Calculations on an O atom (bonded to 3 Ga; 3.61 Å from the defect) at an O vacancy with two H 3.4 and 5.8 Å away (charge +2; as one H on metal and a hydroxyl; the missing O was bonded to 2 Ga and 1 Zn; the metals nearest to the vacant site are Ga at 1.7 Å, Ga at 2.0 Å, Zn at 2.2 Å, Ga at 3.3 Å and Zn at 3.4 Å) in Ga-Zn-O in the amorphous phase (Ga:Zn at. ratio 2:1) with HSE06 on r2SCAN geometries (remark: such values missed their lab check; a learned potential made the glass; includes a lasting rearrangement of the glass) yield a quadrupole coupling C_Q of ¹⁷O of 4.78 MHz. Calculations on an O atom (bonded to 1 In, 2 Ga and 1 Zn; 2.68 Å from the defect) at an O vacancy holding two H (charge 0; as two H on metals; the missing O was bonded to 1 In and 2 Ga; nearest metals In at 1.9 Å, Ga at 2.0 Å, Ga at 2.5 Å, Ga at 3.2 Å and Ga at 3.6 Å) in amorphous In-Ga-Zn oxide (In:Ga:Zn = 2:3:1) with r2SCAN meta-GGA (remark: such values missed their lab check; a learned potential made the glass; includes a lasting rearrangement of the glass) yield a quadrupole coupling C_Q of ¹⁷O of -2.32 MHz and a field-gradient asymmetry η of 0.63. Calculations on an O atom (bonded to 1 Ga and 2 Zn; 2.98 Å from the defect) at interstitial H (charge -1; as a hydroxyl; nearest metals Zn at 2.2 Å, Zn at 2.3 Å, Zn at 2.4 Å, Zn at 2.5 Å and Zn at 2.8 Å) in Ga-Zn-O in the amorphous phase (Ga:Zn at. ratio 1:1) with r2SCAN meta-GGA (remark: such values missed their lab check; a learned potential made the glass; metals trap two of the electrons; includes a lasting rearrangement of the glass) yield a quadrupole coupling C_Q of ¹⁷O of 5.41 MHz and a field-gradient asymmetry η of 0.46. Calculations on an O atom (bonded to 2 Ga and 1 Zn; 2.65 Å from the defect) at an O vacancy (charge +2; the missing O was bonded to 2 In, 1 Ga and 1 Zn; nearest metals In at 2.3 Å, In at 2.5 Å, Ga at 2.5 Å, Zn at 2.5 Å and In at 3.3 Å) in non-crystalline In–Ga–Zn oxide with [In]:[Ga]:[Zn] = 1:2:1 with r2SCAN meta-GGA (remark: such values missed their lab check; a learned potential made the glass) yield a quadrupole coupling C_Q of ¹⁷O of 5.18 MHz and a field-gradient asymmetry η of 0.49. Calculations on an O atom (bonded to 2 In and 2 Zn; 2.61 Å from the defect) at interstitial H (charge -1; as H on metal; nearest metals Zn at 1.6 Å, Zn at 1.8 Å, Zn at 2.5 Å, In at 2.9 Å and Zn at 3.3 Å) in In-Zn-O in the amorphous phase (In:Zn at. ratio 1:2) with LAK on r2SCAN geometries (remark: such values missed their lab check; a learned potential made the glass; usually not the lowest form at this charge; the sign means little, as η is near 1) yield a quadrupole coupling C_Q of ¹⁷O of 2.48 MHz. With HSE06 on r2SCAN geometries, we obtain for an O atom (bonded to 1 In and 2 Zn; 2.59 Å from the defect) at an O vacancy (charge +2; the missing O was bonded to 1 In and 2 Zn; nearest metals Zn at 2.0 Å, Zn at 2.1 Å, In at 2.3 Å, Zn at 3.2 Å and In at 3.6 Å) in In-Zn-O in the amorphous phase (In:Zn at. ratio 5:1) (remark: such values missed their lab check; a learned potential made the glass; the sign means little, as η is near 1) a quadrupole coupling C_Q of ¹⁷O of 4.44 MHz. With HSE06 on r2SCAN geometries, we obtain for an O atom (bonded to 3 Ga at 1.80 to 2.06 Å) in non-crystalline In–Ga–Zn oxide with [In]:[Ga]:[Zn] = 1:4:1 (undefected host, quenched structure no. 7) (remark: such values missed their lab check; a learned potential made the glass) a quadrupole coupling C_Q of ¹⁷O of 5.27 MHz. Calculations on an O atom (bonded to 2 In and 2 Zn; to 1 In and 2 Zn without the defect; 3.80 Å from the defect) at an O vacancy holding one H (charge -1; as H on metal; the missing O was bonded to 4 In; nearest metals In at 1.7 Å, In at 1.8 Å, In at 2.2 Å, In at 2.4 Å and Zn at 3.2 Å) in non-crystalline In–Ga–Zn oxide with [In]:[Ga]:[Zn] = 5:1:3 with LAK on r2SCAN geometries (remark: such values missed their lab check; a learned potential made the glass; it may ionize in a larger cell; metals trap two of the electrons, and in HSE06 such forms are almost never as stable as charge +1) yield a quadrupole coupling C_Q of ¹⁷O of -1.27 MHz. Calculations on an O atom (bonded to 4 Zn; 3.07 Å from the defect) at an O vacancy holding two H (charge 0; as two H on metals; the missing O was bonded to 4 Zn; nearest metals Zn at 1.6 Å, Zn at 2.1 Å, Zn at 2.1 Å, Zn at 2.7 Å and Zn at 3.5 Å) in Ga-Zn-O in the amorphous phase (Ga:Zn at. ratio 1:5) with LAK on r2SCAN geometries (remark: such values missed their lab check; a learned potential made the glass; includes a lasting rearrangement of the glass) yield a quadrupole coupling C_Q of ¹⁷O of -1.32 MHz. Calculations on an O atom (bonded to 1 In, 1 Ga and 1 Zn; to 2 In, 1 Ga and 1 Zn without the defect; 3.07 Å from the defect) at interstitial H (charge +1; as a hydroxyl; nearest metals Zn at 2.5 Å, In at 2.6 Å, Zn at 2.7 Å, Ga at 2.9 Å and Zn at 2.9 Å) in non-crystalline In–Ga–Zn oxide with [In]:[Ga]:[Zn] = 2:1:1 with r2SCAN meta-GGA (remark: such values missed their lab check; a learned potential made the glass; includes a lasting rearrangement of the glass) yield a quadrupole coupling C_Q of ¹⁷O of 4.20 MHz and a field-gradient asymmetry η of 0.47. Calculations on an O atom (bonded to 1 Ga and 2 Zn; 3.87 Å from the defect) at an O vacancy (charge 0; the missing O was bonded to 1 Ga and 2 Zn; nearest metals Zn at 1.6 Å, Ga at 1.6 Å, Zn at 2.1 Å, Zn at 3.3 Å and Ga at 3.3 Å) in non-crystalline In–Ga–Zn oxide with [In]:[Ga]:[Zn] = 1:1:2 with r2SCAN meta-GGA (remark: such values missed their lab check; a learned potential made the glass; includes a lasting rearrangement of the glass) yield a quadrupole coupling C_Q of ¹⁷O of -2.68 MHz and a field-gradient asymmetry η of 0.46. Calculations on an O atom (bonded to 3 Ga; 3.97 Å from the defect) at an O vacancy with one H 2.6 Å away (charge -1; as H on metal; the missing O was bonded to 4 Zn; the metals nearest to the vacant site are Zn at 1.5 Å, Zn at 1.6 Å, Zn at 1.8 Å, Zn at 2.1 Å and Zn at 3.5 Å) in Ga-Zn-O in the amorphous phase (Ga:Zn at. ratio 1:2) with r2SCAN meta-GGA (remark: such values missed their lab check; a learned potential made the glass; metals trap two of the electrons, and in HSE06 such forms are almost never as stable as charge +1) yield a quadrupole coupling C_Q of ¹⁷O of 4.88 MHz and a field-gradient asymmetry η of 0.03. With LAK on r2SCAN geometries, we obtain for an O atom (bonded to 2 In and 1 Ga; 2.68 Å from the defect) at interstitial H (charge -1; as a hydroxyl; nearest metals Zn at 2.5 Å, Zn at 2.5 Å, In at 2.7 Å, Ga at 2.7 Å and Zn at 3.2 Å) in non-crystalline In–Ga–Zn oxide with [In]:[Ga]:[Zn] = 2:1:3 (remark: such values missed their lab check; a learned potential made the glass; it may ionize in a larger cell; metals trap two of the electrons, and in HSE06 such forms are almost never as stable as charge +1) a quadrupole coupling C_Q of ¹⁷O of 4.32 MHz. With r2SCAN meta-GGA, we obtain for an O atom (bonded to 2 In and 1 Ga at 1.80 to 2.30 Å) in amorphous In-Ga oxide (In:Ga = 3:1) (defect-free, quenched sample 5) (remark: such values missed their lab check; a learned potential made the glass) a quadrupole coupling C_Q of ¹⁷O of 4.20 MHz and a field-gradient asymmetry η of 0.74. With LAK on r2SCAN geometries, we obtain for an O atom (bonded to 3 In and 1 Zn; 3.37 Å from the defect) at an O vacancy holding one H (charge -1; as H on metal; the missing O was bonded to 3 In and 1 Zn; nearest metals In at 2.1 Å, In at 2.1 Å, Zn at 2.2 Å, In at 2.6 Å and Zn at 3.7 Å) in amorphous In-Ga-Zn oxide (In:Ga:Zn = 10:1:1) (remark: such values missed their lab check; a learned potential made the glass; it may ionize in a larger cell; metals trap two of the electrons, and in HSE06 such forms are almost never as stable as charge +1) a quadrupole coupling C_Q of ¹⁷O of 2.66 MHz. With r2SCAN meta-GGA, we obtain for an O atom (bonded to 2 In and 1 Ga; 2.89 Å from the defect) at an O vacancy holding one H (charge -1; as H on metal; the missing O was bonded to 2 In and 1 Ga; nearest metals Ga at 1.9 Å, In at 2.3 Å, In at 2.3 Å, In at 3.3 Å and In at 3.5 Å) in non-crystalline In–Ga–Zn oxide with [In]:[Ga]:[Zn] = 3:2:1 (remark: such values missed their lab check; a learned potential made the glass; it may ionize in a larger cell; metals trap two of the electrons, and in HSE06 such forms are almost never as stable as charge +1) a quadrupole coupling C_Q of ¹⁷O of 4.95 MHz and a field-gradient asymmetry η of 0.70. Calculations on an O atom (bonded to 2 In, 1 Ga and 1 Zn; 3.95 Å from the defect) at interstitial H (charge +1; as a hydroxyl; nearest metals In at 2.6 Å, In at 2.7 Å, In at 2.7 Å, In at 3.0 Å and In at 3.1 Å) in non-crystalline In–Ga–Zn oxide with [In]:[Ga]:[Zn] = 4:1:1 with HSE06 on r2SCAN geometries (remark: such values missed their lab check; a learned potential made the glass) yield a quadrupole coupling C_Q of ¹⁷O of 4.14 MHz. Calculations on an O atom (bonded to 2 In and 1 Ga at 1.81 to 2.15 Å) in non-crystalline In–Ga–Zn oxide with [In]:[Ga]:[Zn] = 3:1:1 (undefected host, quenched structure no. 5) with HSE06 on r2SCAN geometries (remark: such values missed their lab check; a learned potential made the glass) yield a quadrupole coupling C_Q of ¹⁷O of 6.03 MHz. With HSE06 on r2SCAN geometries, we obtain for an O atom (bonded to 2 In and 2 Ga; 3.62 Å from the defect) at interstitial H (charge +1; as a hydroxyl; nearest metals In at 2.5 Å, Ga at 2.5 Å, Ga at 2.7 Å, Ga at 3.1 Å and Ga at 3.1 Å) in In-Ga-O in the amorphous phase (In:Ga at. ratio 1:1) (remark: such values missed their lab check; a learned potential made the glass; includes a lasting rearrangement of the glass) a quadrupole coupling C_Q of ¹⁷O of -2.08 MHz. Calculations on an O atom (bonded to 2 In and 2 Zn; 3.38 Å from the defect) at an O vacancy holding one H (charge -1; as H on metal; the missing O was bonded to 1 In, 1 Ga and 2 Zn; nearest metals Ga at 1.7 Å, Zn at 1.9 Å, In at 2.1 Å, Zn at 2.2 Å and Zn at 3.4 Å) in InGaZnO₄ (amorphous, quench rate = 270 K/ps) with HSE06 on r2SCAN geometries (remark: such values missed their lab check; a learned potential made the glass; metals trap two of the electrons, and in HSE06 such forms are almost never as stable as charge +1) yield a quadrupole coupling C_Q of ¹⁷O of 2.16 MHz. With r2SCAN meta-GGA, we obtain for an O atom (bonded to 3 Ga; 3.29 Å from the defect) at an O vacancy holding one H (charge -1; as H on metal; the missing O was bonded to 3 Ga; nearest metals Ga at 1.4 Å, Ga at 1.7 Å, Ga at 2.1 Å, Ga at 3.1 Å and Ga at 3.5 Å) in am-Ga₂O₃ (remark: such values missed their lab check; a learned potential made the glass; metals trap two of the electrons) a quadrupole coupling C_Q of ¹⁷O of 5.15 MHz and a field-gradient asymmetry η of 0.54. Calculations on an O atom (bonded to 1 Ga and 2 Zn at 1.83 to 1.97 Å) (the higher in coupling of 2 such) in non-crystalline In–Ga–Zn oxide with [In]:[Ga]:[Zn] = 1:3:6 (undefected host, quenched structure no. 8) with r2SCAN meta-GGA (remark: such values missed their lab check; a learned potential made the glass) yield a quadrupole coupling C_Q of ¹⁷O of 4.23 MHz and a field-gradient asymmetry η of 0.25. Calculations on an O atom (neighbours In at 2.10 Å (which has 5 O), In at 2.12 Å (4 O), Zn at 2.18 Å (4 O), In at 2.27 Å (5 O); 2.89 Å from the defect) at an O vacancy (charge 0; the missing O was bonded to 3 In and 1 Zn; nearest metals In at 1.2 Å, In at 2.2 Å, In at 2.4 Å, Zn at 2.6 Å and In at 3.6 Å) in amorphous In-Zn oxide (In:Zn = 2:1) with HSE06 on r2SCAN geometries (remark: such values missed their lab check; a learned potential made the glass; it may ionize in a larger cell) yield a quadrupole coupling C_Q of ¹⁷O of 1.91 MHz and a field-gradient asymmetry η of 0.62. Calculations on an O atom (bonded to 1 In and 2 Ga at 1.83 to 2.14 Å) (the higher in coupling of 2 such) in In-Ga-O in the amorphous phase (In:Ga at. ratio 1:5) (undefected host, quenched structure no. 5) with HSE06 on r2SCAN geometries (remark: such values missed their lab check; a learned potential made the glass) yield a quadrupole coupling C_Q of ¹⁷O of 5.55 MHz. With HSE06 on r2SCAN geometries, we obtain for an O atom (bonded to 1 In and 3 Zn; 3.11 Å from the defect) at an O vacancy holding one H (charge +1; as H on metal; the missing O was bonded to 4 Zn; nearest metals Zn at 1.9 Å, Zn at 2.0 Å, Zn at 2.1 Å, Zn at 2.7 Å and Zn at 3.4 Å) in amorphous In-Zn oxide (In:Zn = 1:3) (remark: such values missed their lab check; a learned potential made the glass) a quadrupole coupling C_Q of ¹⁷O of -3.29 MHz. Calculations on an O atom (bonded to 3 Ga; 3.62 Å from the defect) at an O vacancy holding one H (charge -1; as H on metal; the missing O was bonded to 1 In and 2 Ga; nearest metals Ga at 1.8 Å, In at 2.1 Å, Ga at 2.4 Å, In at 3.0 Å and Ga at 3.6 Å) in amorphous In-Ga oxide (In:Ga = 1:2) with HSE06 on r2SCAN geometries (remark: such values missed their lab check; a learned potential made the glass; it may ionize in a larger cell; metals trap two of the electrons, and in HSE06 such forms are almost never as stable as charge +1) yield a quadrupole coupling C_Q of ¹⁷O of 6.31 MHz. Calculations on an O atom (bonded to 2 In and 1 Ga; 2.57 Å from the defect) at interstitial H (charge -1; as H on metal; nearest metals In at 1.9 Å, In at 1.9 Å, Ga at 2.6 Å, In at 3.2 Å and Ga at 3.3 Å) in In-Ga-O in the amorphous phase (In:Ga at. ratio 2:1) with LAK on r2SCAN geometries (remark: such values missed their lab check; a learned potential made the glass; usually not the lowest form at this charge; includes a lasting rearrangement of the glass) yield a quadrupole coupling C_Q of ¹⁷O of 4.75 MHz. With LAK on r2SCAN geometries, we obtain for an O atom (bonded to 1 In, 1 Ga and 1 Zn; to 2 In, 1 Ga and 1 Zn without the defect; 3.43 Å from the defect) at two interstitial H from a split H2 (charge 0; as one H on metal and a hydroxyl; the metals nearest to either H are Zn at 1.7 Å, Zn at 1.8 Å, In at 2.7 Å, Zn at 2.7 Å and Zn at 2.7 Å) in non-crystalline In–Ga–Zn oxide with [In]:[Ga]:[Zn] = 5:1:6 (remark: such values missed their lab check; a learned potential made the glass) a quadrupole coupling C_Q of ¹⁷O of 3.44 MHz. Calculations on an O atom (bonded to 4 Zn; 2.91 Å from the defect) at interstitial H (charge -1; as H on metal; nearest metals Zn at 1.7 Å, In at 1.9 Å, In at 2.8 Å, Zn at 2.8 Å and Zn at 2.9 Å) in amorphous In-Zn oxide (In:Zn = 1:5) with HSE06 on r2SCAN geometries (remark: such values missed their lab check; a learned potential made the glass; usually not the lowest form at this charge) yield a quadrupole coupling C_Q of ¹⁷O of 2.48 MHz. Calculations on an O atom (bonded to 3 In and 1 Zn; 2.00 Å from the defect) at an O vacancy (charge +2; the missing O was bonded to 3 In and 1 Zn; nearest metals Zn at 1.8 Å, In at 2.5 Å, In at 2.7 Å, In at 2.7 Å and Zn at 3.0 Å) in In-Zn-O in the amorphous phase (In:Zn at. ratio 1:1) with r2SCAN meta-GGA (remark: such values missed their lab check; a learned potential made the glass; includes a lasting rearrangement of the glass) yield a quadrupole coupling C_Q of ¹⁷O of -2.90 MHz and a field-gradient asymmetry η of 0.31. With r2SCAN meta-GGA, we obtain for an O atom (bonded to 3 Ga at 1.86 to 1.93 Å) in Ga-Zn-O in the amorphous phase (Ga:Zn at. ratio 5:1) (undefected host, quenched structure no. 3) (remark: such values missed their lab check; a learned potential made the glass) a quadrupole coupling C_Q of ¹⁷O of 5.70 MHz and a field-gradient asymmetry η of 0.22. With HSE06 on r2SCAN geometries, we obtain for an O atom (bonded to 2 In and 2 Zn; 3.78 Å from the defect) at interstitial H (charge -1; as a hydroxyl; nearest metals In at 2.6 Å, In at 2.6 Å, Zn at 2.8 Å, In at 2.9 Å and Zn at 3.1 Å) in amorphous In-Ga-Zn oxide (In:Ga:Zn = 2:1:2) (remark: such values missed their lab check; a learned potential made the glass; it may ionize in a larger cell; metals trap two of the electrons, and in HSE06 such forms are almost never as stable as charge +1) a quadrupole coupling C_Q of ¹⁷O of 1.76 MHz.